Computed values

Formula	Space group	Theory	Theoretical band gap [eV]
ScOI	P6cc, No. 184	HSE	4.09
Li$_{2}$Mg$_{3}$ZrO$_{6}$ (lithium magnesium zirconium oxide)	C2/m, No. 12	HSE	6.33
HfZr$_{4}$N$_{4}$ (hafnium zirconium nitride)	I4/m, No. 87	HSE	0.00
Hg$_{3}$Ti$_{5}$Br$_{4}$Cl$_{6}$	Cm, No. 8	rev-vdW-DF2	0.66
KSn$_{2}$I$_{4}$Br	Cmcm, No. 63	DD-RSH-CAM with spin-orbit coupling	2.25
Bi$_{2}$SF$_{4}$	C2/m, No. 12	r2SCAN+rVV10	2.47
Ca$_{2}$MnTiO$_{6}$ (calcium manganese titanium oxide)	P2$_{1}$/c, No. 14	HSE	2.49
K$_{2}$Zn$_{6}$O$_{7}$ (potassium zinc oxide)	P4$_{2}$/mnm, No. 136	HSE	2.57